First-principles data

rhombohedral Pd3Te2Se6 (R-3, no. 148); DFT (r2SCAN); states at Fermi level with spin-orbit coupling: 0.58 per eV per atom
orthorhombic Zr2LaSi4 (Immm, no. 71); DFT (r2SCAN); unscreened plasma energy of free electrons: 3.69 eV; least unscreened plasma energy over polarisations: 3.30 eV; lowest plasmon: 15.79 eV; plasmonic quality −ε1/ε2 at 633 nm: 0.14; sunlight absorbed by an opaque piece: 43 %; daylight through a 10 nm film: 25 %